Simulation summary

crystal  space group  case  method  remark  result
m-hafnia  -  fluorine–lanthanum defect pair (Fᵢ–La_Hf), charge -2, atom: Hf with 7 O at 2.00 to 2.32 Å and 1 F at 2.24 Å, 2.2 Å from the defect  PBEsol ΔSCF on r2SCAN geometries  such values missed their lab check, which had only other elements; the frozen core may make Hf's shifts 10 to 20% too large  Hf 4f core-level shift relative to the perfect crystal -0.39 eV
amorphous SiO₂ with an orthorhombic Hf₀.₅Zr₀.₅O₂(100) overlayer  -  Hf atom (bonded to 2 F at 1.92 to 2.14 Å and 4 O at 1.95 to 2.25 Å; bonded to the added F; 0.9 Å into the orthorhombic Hf0.5Zr0.5O2 from the interface) at an O vacancy with added 2 F (charge 0; at the interface) in a stack  PBEsol ΔSCF on HSE06 geometries  atoms' shifts narrowly missed their lab check; one small model of the interface; the alloy is an ordered stand-in; the frozen core made Hf's shifts 21% too large in test molecules  XPS binding-energy shift of Hf 4f from the same atom's defect-free value -0.06 eV; contribution of initial-state effects to the hafnium 4f XPS shift compared with the same atom without the defect -0.25 eV; final-state contribution to the Hf 4f core-level shift relative to the same atom without the defect 0.19 eV
HZO  No. 7  hydrogen–lanthanum defect pair (Hᵢ–La_Hf), polar orthorhombic phase, Hf and Zr in alternate (001) planes, charge -2, atom: Hf with 7 O at 2.10 to 2.30 Å and 1 H at 2.15 Å, 2.2 Å from the defect  HSE06 ΔSCF on r2SCAN geometries  such values missed their lab check, which had only other elements; the frozen core may make Hf's shifts 10 to 20% too large  Hf 4f core-level shift relative to the perfect crystal -0.29 eV
o-phase Hf₀.₅Zr₀.₅O₂ MIM stack with TiN(111) as both electrodes  -  Hf atom (bonded to 5 O at 2.01 to 2.20 Å and 1 Ti at 3.43 Å; 2.5 Å from the defect's centre; 2.8 Å into the orthorhombic Hf0.5Zr0.5O2 from the electrode's outer plane that the polarization points away from) at an O vacancy (1.4 Å outside the electrode's outer plane that the polarization points away from) in a stack  PBEsol ΔSCF on r2SCAN geometries  atoms' shifts narrowly missed their lab check; one small model of the interface; the stack's own moments are left out; without the defect, a final state screened by an electron from the metal, up to 1 eV under the poorly screened one; a final state screened by an electron from the metal, up to 1 eV under the poorly screened one; the frozen core made Hf's shifts 21% too large in test molecules  XPS binding-energy shift of Hf 4f from the same atom's defect-free value -0.30 eV; contribution of initial-state effects to the hafnium 4f XPS shift compared with the same atom without the defect -0.26 eV; final-state contribution to the Hf 4f core-level shift relative to the same atom without the defect -0.04 eV
non-crystalline HfO₂ layer over a non-crystalline InGaZnO₄ underlayer  -  Hf atom (bonded to 5 O at 1.94 to 2.12 Å; 2.4 Å from the defect's centre; 1.2 Å into the amorphous HfO2 from the interface) at an O vacancy (charge +2; 1.8 Å into the amorphous HfO2 from the interface) in a stack  r2SCAN ΔSCF on HSE06 geometries  atoms' shifts narrowly missed their lab check; one small model of the interface; the frozen core made Hf's shifts 21% too large in test molecules  XPS binding-energy shift of Hf 4f from the same atom's defect-free value 0.56 eV
HfO₂/SiO₂/Si₀.₇₅Ge₀.₂₅(001) (channel strained to Si)  -  Hf atom (bonded to 7 O at 2.07 to 2.30 Å; 4.0 Å into the amorphous HfO2 from the SiO2/HfO2 interface nearest the channel's upper face) in a stack  PBEsol ΔSCF on HSE06 geometries  atoms' shifts narrowly missed their lab check; one small model of the interface; the alloy is an ordered stand-in; a final state kept from drawing electrons into an empty level; the frozen core made Hf's shifts 21% too large in test molecules  Hf 4f BE shift (reference: mean peak position inside the amorphous HfO₂ film) 0.06 eV; Hf 4f binding-energy shift in the initial-state approximation, referenced to the mean line inside the amorphous HfO₂ layer 0.07 eV; total minus initial-state Hf 4f core-level shift (both relative to the mean line inside the amorphous HfO₂) -0.01 eV
a-HfO₂ on monolayer WSe₂  -  Hf atom (bonded to 4 O at 1.94 to 2.01 Å and 1 Se at 3.15 Å; 4.6 Å from the defect's centre; 1.4 Å into the amorphous HfO2 from the interface) at an O vacancy with added H (charge +3; 0.9 Å into the amorphous HfO2 from the interface) in a stack  PBEsol ΔSCF on HSE06+D3(BJ) geometries  atoms' shifts narrowly missed their lab check; one small model of the interface; includes a wider rearrangement of the stack; an unsure alignment; atoms move off their sites; the passivant doesn't stay bonded at the defect; the frozen core made Hf's shifts 21% too large in test molecules  Hf 4f XPS peak shift toward higher binding energy from the average position inside the amorphous HfO₂ before the defect is introduced 0.31 eV; Hf 4f core-level shift in the initial-state approximation, relative to the average for atoms inside the amorphous HfO₂ in the absence of the defect 0.53 eV; final-state contribution to the Hf 4f core-level shift relative to the mean line inside defect-free amorphous HfO₂ -0.22 eV
beta-gallium(III) oxide  No. 12  hafnium–calcium defect pair (Hf_Ga–Ca_Ga), charge 0, on the Ga site with 6 O at 1.94 to 2.07 Å, atom: Hf with 6 O at 1.96 to 2.16 Å, part of the defect  HSE06 ΔSCF on r2SCAN geometries  such values missed their lab check, which had only other elements; the frozen core may make Hf's shifts 10 to 20% too large  Hf 4f XPS chemical shift vs. Hf on the Ga site (q = +1) -0.63 eV
non-crystalline HfO₂ layer over a non-crystalline SiO₂ underlayer  -  Hf atom (bonded to 6 O at 2.01 to 2.81 Å; 2.0 Å from the defect's centre; 4.8 Å into the amorphous HfO2 from the other interface) at an O vacancy (charge 0; 5.5 Å into the amorphous HfO2 from the interface) in a stack  r2SCAN ΔSCF on HSE06 geometries  atoms' shifts narrowly missed their lab check; one small model of the interface; the frozen core made Hf's shifts 21% too large in test molecules  Hf 4f XPS peak shift toward higher binding energy from the average position inside the amorphous HfO₂ before the defect is introduced -1.16 eV
m-phase HfO₂(001) contacted on both sides by Ti₃AlC(001)  -  Hf atom (bonded to 5 O at 1.95 to 2.43 Å; 4.1 Å from the defect's centre; 2.7 Å into the monoclinic HfO2(001) from the electrode's outer plane) at a Ti vacancy (in the electrode's outer plane) in a stack  r2SCAN ΔSCF  atoms' shifts narrowly missed their lab check; one small model of the interface; atoms move off their sites; the stack's own moments are left out; without the defect, a final state screened by an electron from the metal, up to 1 eV under the poorly screened one; a final state screened by an electron from the metal, up to 1 eV under the poorly screened one; the frozen core made Hf's shifts 21% too large in test molecules  XPS binding-energy shift of Hf 4f from the same atom's defect-free value 0.01 eV
m-zirconium dioxide  -  titanium–hafnium defect pair (Ti_Zr–Hf_Zr), charge 0, atom: Hf with 7 O at 2.06 to 2.24 Å, part of the defect  r2SCAN ΔSCF  such values missed their lab check, which had only other elements; the frozen core may make Hf's shifts 10 to 20% too large  Hf 4f XPS chemical shift vs. Hf on the Zr site (q = 0) -0.05 eV; initial-state Hf 4f binding-energy shift with respect to the Hf_Zr defect with charge 0 -0.04 eV; final-state contribution to the Hf 4f core-level shift relative to Hf on the Zr site in charge state 0 -0.01 eV
Mo(110)-electrode/monoclinic HfO₂(010)/Mo(110)-electrode structure  -  Hf atom (bonded to 6 O at 1.99 to 2.63 Å; bonded to the added O; 2.5 Å into the monoclinic HfO2(010) from the electrode's outer plane) at interstitial O (1.5 Å outside the electrode's outer plane) in a stack  r2SCAN ΔSCF  atoms' shifts narrowly missed their lab check; one small model of the interface; without the defect, a final state screened by an electron from the metal, up to 1 eV under the poorly screened one; a final state screened by an electron from the metal, up to 1 eV under the poorly screened one; the frozen core made Hf's shifts 21% too large in test molecules  XPS binding-energy shift of Hf 4f from the same atom's defect-free value 0.23 eV